Calculated properties

[HSE] ordered MgS0.5Te0.5 (I-42d, no. 122): calculated band gap = 3.35 eV
[r²SCAN] As3 B4 In1 P1 Sb1 (P1, no. 1): mean electronic relative permittivity = 11.92, long-wavelength refractive index (mean over directions) = 3.453
[N12] GaNbO4 (F-43m), +1.5% uniaxial strain along [110]: static dielectric constant = 4.3
[PBEsol+DMFT] Ag1 Pd4 (R-3m, no. 166): largest lasting moment of a d shell in the paramagnet = 0.148 μB, largest instantaneous moment of a d shell = 0.745 μB, mass enhancement of the quasiparticles = 1.253
[TASK] ordered Ga0.5Al0.5N (R-3m, no. 166), at p = 6 GPa: calculated smallest direct gap = 4.274 eV
[GFN1-xTB (tight binding)] B20 CoSi (P213), +1.2% uniaxial strain along [110]: lowest optical phonon at the zone centre (negative if imaginary) = 164.0 cm⁻¹
[GGA-PBEsol] Hg4 S2 Se1 Te1 (I-4, no. 82) (remark: metallic, and in good metals electrons carry most of the heat; the lattice part leaves out scattering by electrons, so may be too high): lowest optical phonon at the zone centre (negative if imaginary) = 20.41 cm⁻¹, mean lattice thermal conductivity at 300 K = 0.705 W/(m K), lattice thermal conductivity across the c axis at 300 K = 0.735 W/(m K), lattice thermal conductivity along the c axis at 300 K = 0.644 W/(m K), mean lattice thermal conductivity at 300 K with a single isotope of each element = 0.705 W/(m K)
[PET-MAD-S 1.6 (machine-learned potential)] Au2 Lu1 O6 Sc1 (P2/m, no. 10), +3% biaxial strain parallel to (100): energy relative to the unstrained cell = 24.64 meV/atom, mean in-plane stress, positive in tension = 9.394 GPa
[optB88-vdW] ordered Sc0.4In0.6N (Imm2, no. 44): hole mass (harmonic mean over directions) = 0.714 m_e
[HSE] KMgBO3 (C2/c): calculated band gap = 6.16 eV
[GGA-PBEsol] Ga3AlN3As (Pm), -2.4% biaxial strain in the (001) plane: lowest optical phonon at the zone centre (negative if imaginary) = 59.22 cm⁻¹
[N12] Nb6 V1 (C2/m, no. 12): calculated band gap = 0.00 eV
[r²SCAN] Ta3 W1 (P4/mmm, no. 123): elastic constant C13 = 181.2 GPa, elastic constant C33 = 330.0 GPa, elastic constant C44 = 77.93 GPa, Poisson's ratio (Hill average) = 0.350, longitudinal speed of sound in a polycrystal = 4.384 km/s, transverse speed of sound in a polycrystal = 2.108 km/s
[optB88-vdW] Ta2PtPd (Cmmm), +1.5% biaxial strain in the (001) plane: volume = 16.7 Å³/atom
[HISS] Co2 Fe1 Ga2 In2 (Fmmm, no. 69) (remark: doubtful): energy of mixing from FeCo2In4 and FeCo2Ga4 in the I4/mmm structure = 38.19 meV/atom
[SevenNet-l3i5 (machine-learned potential)] elpasolite K2LiAlH6: volume = 12.0 Å³/atom